Te adatom defect in free-standing monolayer WS2 (2H phase) by HSE (remark: not checked against measurements) => formation energy when neutral (from solid Te) 1.64 eV